| Crystal | Case | Functional | Remark | Cu 2p3/2 binding energy (referenced to the Fermi level, calibrated to one measured line) [eV] | Cu 2p3/2 core-level shift with respect to the substrate line [eV] |
|---|---|---|---|---|---|
| clean Cu(111) surface | surface Cu atom (bonded to 6 Cu, and to 2 O of the adsorbate; 1.0 Å above the adsorbate-free surface's top heavy atom) beside the adsorbed product of the step O2 → O* + O* (O2 dissociates at its O-O bond), adsorbed at an areal density of 1.14/nm² | PBEsol ΔSCF on r²SCAN+rVV10 geometries | the product may have lower forms | 932.21 | -0.60 |